{"formula": "Mn2GeS4", "sg": "Pnma", "xc": "r2SCAN", "dE_g/dP [meV/GPa]": -49.5, "computed bandgap volume deformation potential α_V [eV]": 2.92, "computed dE_g^dir/d ln V [eV]": 3.09, "fractional change in magnetic moment per fractional change in volume": 0.18, "bulk modulus of elasticity [GPa]": 59.0}
{"formula": "MnNi6Al5", "sg": "Cmmm", "xc": "r2SCAN", "elastic stiffness constant C11 [GPa]": 318, "elastic stiffness constant C12 [GPa]": 51.3, "elastic stiffness constant C13 [GPa]": 148, "elastic stiffness constant C22 [GPa]": 316, "elastic stiffness constant C23 [GPa]": 146, "elastic stiffness constant C33 [GPa]": 223}
{"formula": "CaAg4Zn2", "sg": "I4/mmm", "xc": "r2SCAN", "heat of formation [eV atom⁻¹]": -0.2}
{"formula": "Ru2RhPt", "sg": "Pmma", "xc": "r2SCAN", "EFG tensor eigenvalue V_zz for Rh [×10²¹ V/m²]": 1.87, "rhodium electric field gradient (EFG) asymmetry parameter": 0.21}